Simulation summary

DFT-r2SCAN run on AgCr2S4 in I41/amd, neutral silver self-interstitial (Ag_i), 28-atom supercell, referenced to the pure elements finished: ΔEf = 0.72 eV
SOGGA run on FeSr3N3 in P63/m, neutral missing nitrogen atom (VN), 28-atom supercell, referenced to the pure elements (remark: doubtful: it includes the strain energy of another functional's geometry) finished: ΔEf = 2.46 eV
DFT-r2SCAN run on Al2Cu2NbTa in Amm2, neutral missing copper atom (VCu) (site 3 of 3), 36-atom supercell, referenced to the pure elements finished: ΔEf = 1.95 eV
DFT-r2SCAN run on Ba2AgCu in P-1, neutral C interstitial, 32-atom cell, from the pure elements finished: ΔEf = 1.31 eV
r2SCAN+SOC run on Al4FeY2Ge2 in I4/mmm, neutral missing yttrium atom (VY), 36-atom supercell, referenced to the pure elements (remark: doubtful: it includes the strain energy of another functional's geometry) finished: ΔEf = 3.71 eV
DFT-r2SCAN run on RuTa15 in Pm-3m, neutral ruthenium-on-tantalum antisite defect (RuTa) (site 4 of 4), Ru-rich environment, 32 atoms per supercell finished: ΔEf = -1.04 eV
optB86b-vdW run on Hf6InN in R-3, neutral He interstitial, 32-atom cell, from the pure elements (remark: doubtful: it includes the strain energy of another functional's geometry) finished: ΔEf = 2.83 eV
optB88-vdW run on NbPtGe in P21/m, neutral Pt vacancy (next to 4 Ge), 36-atom cell, from the pure elements (remark: doubtful: it includes the strain energy of another functional's geometry) finished: ΔEf = 0.40 eV
DFT-HSE06 run on Cu2Ir7La3 in C2/m, neutral copper-on-lanthanum antisite defect (CuLa) (20-fold site), 36-atom supercell, referenced to the pure elements (remark: doubtful: it includes the strain energy of another functional's geometry) finished: ΔEf = 5.08 eV
DFT-HSE06 run on Fe3LaBa2O9 in P-3m1, neutral missing iron atom (VFe) (site 1 of 2), 45-atom supercell, referenced to the pure elements (remark: doubtful: it includes the strain energy of another functional's geometry) finished: ΔEf = 5.93 eV
DFT-PBEsol run on Ru5Si3 in P63/mcm, neutral missing ruthenium atom (VRu) (14-fold site), Ru-rich environment, 32 atoms per supercell finished: ΔEf = 0.15 eV
DFT-PBEsol run on CdRbGeAs2 in P-1, neutral missing arsenic atom (VAs) (site 4 of 4), 40-atom supercell, referenced to the pure elements finished: ΔEf = 1.41 eV
DFT-HSE06 run on Ga2ZnCu9 in P4/mmm, neutral zinc-on-copper antisite defect (ZnCu) (site 3 of 4), 48-atom supercell, referenced to the pure elements (remark: doubtful: it includes the strain energy of another functional's geometry) finished: ΔEf = 0.20 eV
DFT-HSE06 run on Ta2V3Mo in R-3m, neutral Ta-on-V antisite, 24-atom cell, from the pure elements (remark: doubtful: it includes the strain energy of another functional's geometry) finished: ΔEf = 0.49 eV
OFR2 run on W2TiZrSi8 in C222, neutral missing tungsten atom (VW), 24-atom supercell, referenced to the pure elements (remark: doubtful: it includes the strain energy of another functional's geometry) finished: ΔEf = 2.59 eV
TM run on ordered Sn0.25Ge0.375Si0.375 in Amm2, neutral germanium-on-tin antisite defect (GeSn), 32-atom supercell, referenced to the pure elements (remark: doubtful: it includes the strain energy of another functional's geometry) finished: ΔEf = -0.18 eV
PET-OMat-S+D3(BJ) (machine-learned potential) run on Y2SSeH2 in P-3m1, neutral sulfur-on-selenium antisite defect (SSe), 54-atom supercell, referenced to the pure elements finished: ΔEf = -0.48 eV
vdW-DF2 run on IrKCs2H6 in Fm-3m, neutral potassium-on-cesium antisite defect (KCs), 40-atom supercell, referenced to the pure elements finished: ΔEf = 0.12 eV
DFT-HSE06 run on HfTiMoCu in P4mm, neutral Hf vacancy, 32-atom cell, from the pure elements (remark: doubtful: it includes the strain energy of another functional's geometry) finished: ΔEf = 3.46 eV
r2SCAN+D3(BJ) run on ikunolite (Bi4S3) in R-3m, neutral Bi vacancy (6-fold site), 28-atom cell, Bi-rich finished: ΔEf = 1.14 eV
WC run on In3Cu2Y3 in P31m, neutral missing indium atom (VIn), 24-atom supercell, referenced to the pure elements (remark: doubtful: it includes the strain energy of another functional's geometry) finished: ΔEf = 2.19 eV
MACE-MPA-0 (machine-learned potential) run on GaYSr in P4/nmm, neutral yttrium-on-gallium antisite defect (YGa), 24-atom supercell, referenced to the pure elements finished: ΔEf = 2.88 eV
DFT-HSE06 run on CoCa2TeO6 in P21/c, neutral calcium-on-cobalt antisite defect (CaCo), 40-atom supercell, referenced to the pure elements finished: ΔEf = -2.90 eV
DFT-r2SCAN run on ZnNiPt2 in P4/mmm, neutral missing zinc atom (VZn), 32-atom supercell, referenced to the pure elements (remark: doubtful: the cells may be in different spin or electronic states, so their differences needn't come from the stated change) finished: ΔEf = 1.37 eV
DFT-PBEsol run on SnGa4Zn3Ca2 in P-4m2, neutral tin-on-calcium antisite defect (SnCa), 30-atom supercell, referenced to the pure elements finished: ΔEf = 2.23 eV
PET-OMAD-S (machine-learned potential) run on W2Mo2GeSi7 in Cm, neutral W vacancy (next to 2 Ge and 8 Si), 36-atom cell, from the pure elements finished: ΔEf = 3.11 eV
WC run on Pd2HfP2 in P-3m1, neutral missing palladium atom (VPd), 30-atom supercell, referenced to the pure elements (remark: doubtful: it includes the strain energy of another functional's geometry) finished: ΔEf = 1.32 eV
r2SCAN+D3(BJ)-ATM run on layered antiperovskite Li7O2Br3 in I4/mmm, neutral missing bromine atom (VBr) (12-fold site), 24-atom supercell, referenced to the pure elements finished: ΔEf = 4.55 eV
DFT (LDA) run on ordered GaAs0.25Sb0.75 in P-4m2, neutral missing arsenic atom (VAs), 32-atom supercell, referenced to the pure elements (remark: doubtful: it includes the strain energy of another functional's geometry) finished: ΔEf = 3.24 eV
DFT-r2SCAN run on Nb6WIr in Amm2, neutral H interstitial, 32-atom cell, from the pure elements finished: ΔEf = -0.13 eV
SevenNet-0 (machine-learned potential) run on BaHSI in P63mc, neutral interstitial oxygen atom (O_i), 32-atom supercell, referenced to the pure elements finished: ΔEf = -0.97 eV
optB88-vdW run on ScZn3AlO6 in R3m, neutral O vacancy (site 6 of 6), 33-atom cell, from the pure elements (remark: doubtful: it includes the strain energy of another functional's geometry) finished: ΔEf = 5.99 eV